Calculated properties

Within DFT (PBE), a two-dimensional structure of tin(II) iodide is found to have a lowest optical phonon frequency at Γ (imaginary shown as negative) of 67.36 cm^-1.
Within EAM (force field), tetragonal CoNiAl₂ (space group P4/mmm) (at 4.5 GPa) is found to have a lowest optical phonon frequency at Γ (imaginary shown as negative) of 181.0 cm^-1.
trigonal In₂B₂N₃P (space group P3m1) was studied in PET-OMat-S (machine-learned potential), where its lowest optical phonon frequency at Γ (imaginary shown as negative) equals -219.7 cm^-1.
Within DFT (PBEsol), tetragonal MoAl₂ (space group P4/mmm) is found to have a lowest optical phonon frequency at Γ (imaginary shown as negative) of 156.5 cm^-1.
Within PET-MAD-S 1.6 (machine-learned potential), trigonal Zr₁₀AlGaPb₆ (space group P3̄1m) is found to have a lowest optical phonon frequency at Γ (imaginary shown as negative) of 52.38 cm^-1.
A two-dimensional structure of germanium selenide (+2% biaxial strain in its plane) was studied in PW91, where its lowest optical phonon frequency at Γ (imaginary shown as negative) equals 74.59 cm^-1.
hexagonal Ti₂SiGe (space group P6̄m2) (-2.4% biaxial strain in the (0001) plane) was studied in DFT (PBEsol), where its lowest optical phonon frequency at Γ (imaginary shown as negative) equals 170.8 cm^-1.
orthorhombic Ru₇Co (space group Pmmm) was studied in PET-OMat-S (machine-learned potential), where its lowest optical phonon frequency at Γ (imaginary shown as negative) equals 83.68 cm^-1.
trigonal Sc₂InN₃ (space group P3̄m1) was studied in DFT (PBE), where its lowest optical phonon frequency at Γ (imaginary shown as negative) equals 114.5 cm^-1.
trigonal YbMg₂Bi₂ (space group P3̄m1) (-2.4% biaxial strain in the (0001) plane) was studied in SevenNet-0 (machine-learned potential), where its lowest optical phonon frequency at Γ (imaginary shown as negative) equals 51.18 cm^-1.
monoclinic PdSeS (space group P2₁/c) was studied in rev-vdW-DF2, where its lowest optical phonon frequency at Γ (imaginary shown as negative) equals 17.85 cm^-1.
trigonal GaBAl₂N₄ (space group P3m1) was studied in SevenNet-0 (machine-learned potential), where its lowest optical phonon frequency at Γ (imaginary shown as negative) equals 68.04 cm^-1.
cubic Ru₃Ge (space group Pm3̄m) was studied in DFT (PBEsol), where its lowest optical phonon frequency at Γ (imaginary shown as negative) equals -86.45 cm^-1.
hexagonal niobium diboride (+1.2% biaxial strain in the (0001) plane) was studied in PET-OMAD-S (machine-learned potential), where its lowest optical phonon frequency at Γ (imaginary shown as negative) equals 410.4 cm^-1.
Within PET-OMat-S (machine-learned potential), InGaP2 (space group P3m1) (+0.8% biaxial strain in the (0001) plane) is found to have a lowest optical phonon frequency at Γ (imaginary shown as negative) of 61.65 cm^-1.
hexagonal cadmium telluride (+0.5% biaxial strain in the (0001) plane) was studied in SevenNet-0 (machine-learned potential), where its lowest optical phonon frequency at Γ (imaginary shown as negative) equals 30.57 cm^-1.
Within GFN1-xTB (tight binding), tetragonal In₂PAs (space group P4̄m2) (+4.5% shear strain between [001] and [100]) is found to have a lowest optical phonon frequency at Γ (imaginary shown as negative) of 33.36 cm^-1.
anatase titanium dioxide (space group I4₁/amd) (+2.4% uniaxial strain along [001], other dimensions held) was studied in DFT (PBEsol), where its lowest optical phonon frequency at Γ (imaginary shown as negative) equals 126.4 cm^-1.
tetragonal SrCaPBr (space group P4/mmm) was studied in WC, where its lowest optical phonon frequency at Γ (imaginary shown as negative) equals 68.95 cm^-1.
Within SevenNet-0 (machine-learned potential), orthorhombic CaPbZr₂O₆ (space group Amm2) is found to have a lowest optical phonon frequency at Γ (imaginary shown as negative) of 47.73 cm^-1.
trigonal TiSnS₃Se (space group P3m1) (+2.4% biaxial strain in the (0001) plane, other dimensions held) was studied in MACE-MPA-0+D3(BJ) (machine-learned potential), where its lowest optical phonon frequency at Γ (imaginary shown as negative) equals 27.00 cm^-1.
tausonite (strontium titanate) (+1.2% uniaxial strain along [111]) was studied in DFT-LDA (remark: doubtful), where its lowest optical phonon frequency at Γ (imaginary shown as negative) equals -44.67 cm^-1.
Within PET-OMat-S (machine-learned potential), rhombohedral CuAuZn₂Ge₂ (space group R3m) is found to have a lowest optical phonon frequency at Γ (imaginary shown as negative) of 36.31 cm^-1.
Within GFN1-xTB (tight binding), trigonal PbSi₄C₃Ge₂ (space group P3m1) is found to have a lowest optical phonon frequency at Γ (imaginary shown as negative) of 29.60 cm^-1.